Simulation summary

crystal & case & method & remark & result \\
\hline
clean (110) surface of tungsten & HfCl4 adsorbed on a full inhibitor layer of diethyl sulfide (bound by Et2S → C2H5S* + C2H5*; 2.7 per nm²), 1.48 nm² cell & r2SCAN+rVV10 & - & shortest distance from the molecule's Cl to an inhibitor's H 2.84 Å; height of the precursor's Hf above the undisturbed layer's top heavy atom 2.0 Å; net Bader charge of the adsorbed molecule -0.06 e \\
bare TiN(100) & MoCl5 adsorbed on a full inhibitor layer of aniline (bound by aniline → C6H6N* + ½ H2; 4.5 per nm²), 1.78 nm² cell & r2SCAN+rVV10 & it binds more strongly between the inhibitors; its electronic state is in doubt; the adsorbed precursor is ionized, so this holds only at about one per cell & shortest distance from the molecule's Cl to an inhibitor's H 2.63 Å; height of the precursor's Mo above the undisturbed layer's top heavy atom 3.5 Å; net Bader charge of the adsorbed molecule -0.64 e \\
amorphous HfO2 with 6.7 OH per nm² & dichlorobis(cyclopentadienyl)hafnium adsorbed on a full inhibitor layer of acetic acid (bound by AcOH + OH* → C2H3O2* + H2O; 6.7 per nm²), 1.19 nm² cell & r2SCAN+rVV10 & one patch of a glass that a learned potential made & shortest distance from the molecule's Cl to an inhibitor's H 2.66 Å; height of the precursor's Hf above the undisturbed layer's top heavy atom 1.8 Å; net Bader charge of the adsorbed molecule 0.01 e \\